We ran scalar-relativistic r2SCAN on an isolated O⁰–Ca⁰ atom pair (lowest-energy state found, classical scattering from the repulsive branch, Ca incident on O at rest, as a function of laboratory energy) (remark: not checked against measurements) and found that its cross-section for nuclear stopping at an energy of 351 eV is 294 eV Å², its cross-section for nuclear stopping at an energy of 1052 eV is 523 eV Å², its cross-section for nuclear stopping at an energy of 3505 eV is 799 eV Å² and its cross-section for nuclear stopping at an energy of 10515 eV is 955 eV Å².
We ran r2SCAN+rVV10 on the reaction Si-OH + HF → Si-F + H2O of one molecule with one Si-OH bond in amorphous Si36O75H6 cell representing SiO2 with one OH per six silicon atoms (at a 1.61 Å scissile bond chosen as representative, where the attacked silicon has 4 O ligands and the leaving oxygen binds 1 H and 1 Si at 124° to the bond) (remark: this method missed its lab check on reaction energies; the glass is a bond-switching model) and found that its ΔE_rxn (vs. free molecule + empty glass, by-product removed to the gas phase, negative = favourable) is -0.29 eV.
We ran RPBE + defect scattering theory on Ni on Si's site in RhSi (space group Pnma) (remark: not checked against measurements; only the initial slope, as a whole at.% may add far less; it's magnetic in only some functionals) and found that its direction-averaged residual resistivity per atomic percent in the dilute limit is 206 μΩ cm per at.%.
We ran rev-vdW-DF2 on r2SCAN+rVV10 geometries on single Cs atom on unsupported graphene with a six-carbon hole (one ring) functionalized with H, one per rim atom on all 6 rim atoms (remark: not checked against measurements) and found that its penetration barrier through the sheet from the landing site is 3.18 eV.
When an In atom (bonded to 4 O; 2.67 Å from the defect) at interstitial H (charge -1; as a hydroxyl; nearest metals Zn at 2.4 Å, Zn at 2.4 Å, Zn at 2.6 Å, In at 2.6 Å and In at 2.7 Å) in amorphous In-Ga-Zn-O (In:Ga:Zn = 3:1:2) is calculated with HSE06 on r2SCAN geometries (remark: such values missed their lab check, which had only other elements; a learned potential made the glass; it may ionize in a larger cell; metals trap two of the electrons, and in HSE06 such forms are almost never as stable as charge +1), the ¹¹⁵In NMR quadrupolar coupling parameter C_Q is -304 MHz.
When a substrate-free HfO2 film 6 cation layers thick, cut parallel to the (001) plane of the monoclinic P21/c crystal (O adatoms bound as peroxide, 1 per 26 Å² on each surface) is calculated with r2SCAN+rVV10 (remark: not checked against measurements), the average bond length d_avg of surface O coordinated to 2 metal atoms is 1.96 Å, the average Bader charge on surface O atoms bonded to 2 cations is -1.20 e, the average bond length d_avg of surface O coordinated to 3 metal atoms is 2.08 Å, the average Bader charge on surface O atoms bonded to 3 cations is -1.29 e, the average bond length d_avg of surface O coordinated to 4 metal atoms is 2.21 Å and the average Bader charge on surface O atoms bonded to 4 cations is -1.36 e.
We ran RPBE//rev-vdW-DF2 on the reaction Ir(CH3C(O)CC(CH3)O)(acac)2* → Ir(acac)2* + CH3C(O)CC(CH3)O* on Ir(211) (acac: acetylacetonate) (remark: this method puts whole depositions too far uphill) and found that its reaction energy at infinite separation of the adsorbed species is -2.61 eV.
When a surface O atom (bonded to 3 Mo, and to Al of the adsorbate; 0.1 Å above the adsorbate-free surface's top heavy atom) beside intact adsorbed AlMe3 on Mo(110) slab with a p(2×1) array of O adatoms in threefold-coordinated hollows (½ monolayer) (surface coverage 0.89 nm⁻²) is calculated with RPBE ΔSCF on r2SCAN+rVV10 geometries (remark: its lab check passed, but had no case like this; at best metastable, as a reacted form is lower), the binding energy Eb of the oxygen 1s level with respect to the Fermi energy after calibration to one experimental line is 530.81 eV.
When HCOOH adsorbed on the Ru (10-15) facet is calculated with r2SCAN+rVV10//rev-vdW-DF2 (remark: the same calculation in rev-vdW-DF2 missed its lab check; some starts fell apart, so it may be short-lived), the adsorption energy E_ads (negative = bound) is -1.60 eV and the energy of formation from H2O(g), CH4(g) and H2(g) is 0.66 eV.
When Gd:Hf0.5Zr0.5O2 in the antipolar Pbca phase, 6.25 cation% Gd, with compensating V_O on 1.56% of O sites (Hf15Zr15Gd2O63 SQS supercell, one configuration, matched to the polar phase's (111) plane at -2% biaxial strain, own lowest-energy orientation) is calculated with r2SCAN+rVV10 (remark: not checked against measurements), the minimum pseudocubic lattice parameter is 4.996 Å, the intermediate edge length of the pseudocubic cell is 5.059 Å and the max(apc, bpc, cpc) is 5.221 Å.
When the ionizing collision of an electron with a free GaFI molecule producing GaF + I⁺ + 2e is calculated with PBE0-D3(BJ)//ωB97X-D3(BJ) (remark: not checked against measurements), the thermodynamic threshold energy at 0 K is 11.25 eV.
When an In atom (bonded to 5 O and 1 H; to 5 O without the defect; 1.91 Å from the defect) at interstitial H (charge -1; as H on metal; nearest metals Zn at 1.7 Å, In at 1.9 Å, Zn at 2.5 Å, In at 2.9 Å and Zn at 3.2 Å) in amorphous In-Ga-Zn-O (In:Ga:Zn = 1:1:4) is calculated with LAK on r2SCAN geometries (remark: such values missed their lab check, which had only other elements; a learned potential made the glass; usually not the lowest form at this charge), the ¹¹⁵In NMR quadrupolar coupling parameter C_Q is 155 MHz.